First-principles data

Ru5Co (R32), (10-10) surface, 4.0 Å film
functional: DFT (PBEsol)
calculated band gap: 0.0 eV

PdAu4Ag4 (I4/mmm, #139), (100)-oriented surface, 8.6-Å-thick slab
functional: AM05
calculated band gap: 0.0 eV

CsAuSe3 (C2/c), (001) surface, 10.6 Å film
functional: HISS
calculated band gap: 2.8 eV

Cs2NaFeH6 (P-3m1, #164)
functional: HSEsol
remark: doubtful: the run may have ended in a false, metastable or unconverged electronic or spin state
calculated band gap: 0.0 eV

Cu2GeTe3 (Imm2), (010) surface, 12.6 Å film
functional: HSE06 hybrid DFT
calculated band gap: 0.0 eV

MgCd2S3 (Cmc21, #36), (100)-oriented surface, 12.2-Å-thick slab
functional: HSEsol+SOC
calculated band gap: 3.1 eV

MgHg2S3 (Cmc21, #36), (100)-oriented surface, 12.3-Å-thick slab
functional: HSE12
calculated band gap: 2.7 eV

CaSn2Bi2 (Cmcm), (001) surface, 6.9 Å film
functional: r2SCAN meta-GGA
calculated band gap: 0.0 eV

Ba2La4Sb3O2 (I4/mmm), (101) surface, 9.7 Å film
functional: HSE06 hybrid DFT
calculated band gap: 0.0 eV

SrCaNiZn (R3m, #160), (11-20)-oriented surface, 8.3-Å-thick slab
functional: r2SCAN meta-GGA
calculated band gap: 0.0 eV

La2PdIn2 (C2/m, #12)
functional: r2SCAN+SOC
calculated band gap: 0.0 eV

K2MgCoH6 (P-3m1, #164)
functional: DFT-LDA
calculated band gap: 0.0 eV